formula	system	method	remark	result
gas-phase protolysis MoCp2Cl2 + HCl → MoCpCl3 + CpH	-	ωB97X-D3(BJ)	-	length of the first reactant's molybdenum–carbon bond undergoing reaction 2.22 Å; MBO(Mo–C) for the reacting bond in the first reactant 2.61; Hirshfeld charge q_Mo in reactant 1 0.50 e; reacting H-Cl bond distance in reactant 2 1.28 Å; Mayer bond index for the H-Cl bond that reacts in the second reactant 0.99
bare Ir(111)	Cl atom (bonded to In) of intact adsorbed InCl3, coverage 0.98 per nm²	r2SCAN ΔSCF on r2SCAN+rVV10 geometries	its lab check passed, but had no case like this; at best metastable, as a reacted form is lower; a charge-transfer final state, so the main line may lie higher	E_B(Cl 2p3/2) (E_F = 0, calibrated to one experimental line) 197.77 eV
N on Si's site with added H near the interface of SiO2 on Si(001) (model 2)	3.1 Å into the Si from interface 1	DFT (r2SCAN)	one site in one model; not checked against measurements	reaction energy ΔE for passivation with a reservoir of H₂ molecules (Fermi level in the middle of the silicon band gap, negative when exothermic) -0.81 eV
Ru(0001) with a quarter monolayer of atomic oxygen adsorbed at hcp hollows in a (2×2) arrangement	O atom (bonded to C and Hf, and to Ru of the surface; one of 2 alike) of intact adsorbed Hf(OtBu)4, adsorption density 0.57 nm⁻²	r2SCAN on r2SCAN+rVV10 geometries	a bond of the surface opens	Bader charge on O in the ground state -1.16 e; QTAIM charge of O in the presence of the core hole, including the hole's charge -0.72 e; ΔN_Bader of the adsorbate (core-hole state minus ground state, overestimates charge transfer) 0.45; CLS_max − CLS_min for O 1s over like atoms (initial state) 0.16 eV